DFT results

DD-PBE0 on HSE06 geometries gives Cl on the O site neighboring Si on the Zr site in m-zirconium(IV) oxide (charge 0, spin 1/2, on the O site with 3 Zr at a mean 2.09 Å, about C1 symmetry, nucleus: Zr with 7 O at 2.07 to 2.27 Å, 3.18 Å from the atom with the most spin) (remark: hardly checked against measurements for such a metal; this charge is never the stable one; much of the isotropic part may be the PAW potential's error; the isotropic part is numerically unsure by about 3 MHz; the orbital term is left out, and may be large; the isotropic part lacks core polarization) an isotropic component of the ⁹¹Zr hyperfine tensor of 33.9 MHz.
HSE06 gives Ga on the Hf site neighboring a vacant O site in ordered Hf0.5Zr0.5O2 [#7] (polar orthorhombic phase, Hf and Zr in alternate (001) planes, charge -2, spin 1/2, on the O site with 2 Hf and 1 Zr at a mean 2.11 Å, about C1 symmetry, nucleus: Zr with 7 O at 2.04 to 2.25 Å, 3.52 Å from the atom with the most spin) (remark: hardly checked against measurements for such a metal; much of the isotropic part may be the PAW potential's error; the isotropic part is numerically unsure by about 3 MHz; the orbital term is left out, and may be large; the isotropic part lacks core polarization) an isotropic component of the ⁹¹Zr hyperfine tensor of -9.85 MHz.